{"compound": "MoF6(g) + 6 Zn(C2H5)2(g) → Mo(s) + 6 Zn(C2H5)F(g) + 6 C2H4(g) + 3 H2(g)", "method": "RPBE//rev-vdW-DF2", "remark": "this method missed its lab check, putting depositions too far uphill", "ΔEel for the reaction [eV]": 3.03, "ΔrG at 200 °C, pi = 1 bar for every gas [eV]": -3.19, "ΔrG at 300 °C, pi = 1 bar for every gas [eV]": -4.30, "ΔrG at 400 °C, pi = 1 bar for every gas [eV]": -5.41}
{"compound": "reaction RhCp(CO)2(g) + 1/2 chd(g) → Rh(s) + 1/2 C6H6(g) + CpH(g) + 2 CO(g)", "system": "chd: 1,3-cyclohexadiene", "method": "r²SCAN+rVV10//rev-vdW-DF2", "remark": "this method missed its lab check, putting depositions too far uphill", "ΔEel for the reaction [eV]": 1.40, "ΔrG at 200 °C, pi = 1 bar for every gas [eV]": -0.07, "ΔrG at 300 °C, pi = 1 bar for every gas [eV]": -0.34, "ΔrG at 400 °C, pi = 1 bar for every gas [eV]": -0.61}
{"compound": "reaction 1/2 [IrCl3]2(g) + 3/2 HCHO(g) → Ir(s) + 3/2 CO(g) + 3 HCl(g)", "method": "r²SCAN+rVV10//rev-vdW-DF2", "remark": "this method missed its lab check, putting depositions too far uphill", "ΔEel for the reaction [eV]": -1.32, "ΔrG at 200 °C, pi = 1 bar for every gas [eV]": -3.17, "ΔrG at 300 °C, pi = 1 bar for every gas [eV]": -3.49, "ΔrG at 400 °C, pi = 1 bar for every gas [eV]": -3.82}
{"compound": "reaction Ru(C6H6)(chd)(g) + 12 NH3(g) → Ru(s) + 12 HCN(g) + 19 H2(g)", "system": "chd: 1,3-cyclohexadiene", "method": "optB88-vdW//rev-vdW-DF2", "remark": "this method missed its lab check, putting depositions too far uphill", "ΔEel for the reaction [eV]": 23.43, "ΔrG at 200 °C, pi = 1 bar for every gas [eV]": 7.34, "ΔrG at 300 °C, pi = 1 bar for every gas [eV]": 4.90, "ΔrG at 400 °C, pi = 1 bar for every gas [eV]": 2.41}